DFT results

Mo GB diffusion in fcc Rh (along the Σ3(112)[1-10] STGB)
functional: GGA-PBEsol
remark: the same calculation in r2SCAN missed its lab check
segregation energy relative to the most stable site in bulk Rh (negative = favourable): -0.07 eV